r²SCAN+rVV10 gives a Cu adatom on Au(111) a nearest-neighbor Au distance at the saddle point of the minimum-barrier hop of 2.44 angstrom, an adatom z coordinate at the saddle point of the easiest hop, with the clean surface's topmost atom at z = 0 of 1.72 angstrom, a Bader charge at the transition state of the lowest-barrier hop of 0.31 e and an abs(ms) of the adatom from Hirshfeld partitioning, saddle point of the lowest-barrier hop of 0.00 Bohr magnetons.